Computed values

According to r2SCAN, GaNiSe2 (P-4m2) (external pressure of 3 GPa) has a relative volume change of -3.607 %. At the r2SCAN level, PdNiBaP4 (I-4m2) (-0.5% uniaxial strain parallel to [100]) shows a mean density of states in a window of roughly ±0.2 eV centred on EF of 0.351 states/eV per atom, an energy difference ΔE with respect to the unstrained lattice of -0.073 meV atom⁻¹ and an applied uniaxial stress (σ > 0 for tension) of 0.108 GPa.